NbPO5 (space group #15)
functional: DD-RSH-CAM with spin-orbit coupling
calculated DD-RSH-CAM direct–fundamental gap difference E_g,dir − E_g: 0.09 eV

Mn3F8 (space group P21/c)
functional: r2SCAN+U
E_form: -2.81 eV per atom

In3N (space group #167)
functional: r2SCAN
net spin moment: 0.00 μ_B/atom

Ge3Se4 (space group #164)
functional: r2SCAN+rVV10
E_form: -0.19 eV per atom

Zn3In2O4 (space group #166)
functional: r2SCAN
E_form: -1.42 eV per atom

Ca4SnBi4 (space group R3m)
functional: r2SCAN
net spin moment: 0.00 μ_B/atom

LiCuO2 (space group #166)
functional: r2SCAN+U
largest local moment: 0.98 μ_B
spontaneous magnetization: 0.00 T
energetic preference for ferromagnetism over the lowest-lying alternative ordering: -11 meV per magnetic atom

Nb2CoB2 (space group P4/mbm)
functional: PBEsol+DMFT at 600 K with a fixed double counting, paramagnetic
paramagnetic DMFT band gap: 0.0 eV
mass renormalisation factor within DMFT: 2.74
coefficient of the T-linear electronic heat capacity per formula unit in DMFT: 59.7 mJ/(mol K²)
largest unscreened (instantaneous) local moment along one axis within DMFT: 1.70 μ_B
maximum persistent local moment μ_loc (one Cartesian component, paramagnetic DMFT): 1.08 μ_B

Mg7Ni2Mn7O16 (space group #111), (110) surface plane
functional: r2SCAN+U
specific surface energy: 0.92 J/m²

Ca2CoPd2Si (space group #12)
functional: PBEsol
compression modulus: 109 GPa

LiBC (space group #194)
functional: r2SCAN
crystal density: 2.17 g/cm^3
decomposition energy ΔE_d (compound minus competing phases): -87 meV atom⁻¹
energy of cohesion: 5.58 eV per atom

Ba2Cu2Se3 (space group #90)
functional: r2SCAN
V/N: 30.2 A^3/atom

Ca2PdWO6 (space group #14)
functional: r2SCAN
E_form: -2.41 eV per atom

CaSc2Ni (space group Cmcm)
functional: r2SCAN
remark: the magnetic order is undecided
largest local moment: 0.08 μ_B
spontaneous magnetization: 0.01 T
modulus of the electron spin polarization P(E_F): 3 %

Mn6Ga6AlSi5 (space group P4mm)
functional: r2SCAN
compression modulus: 153 GPa

Co2TiIn (space group #225)
functional: PBEsol
net spin moment: 0.26 μ_B/atom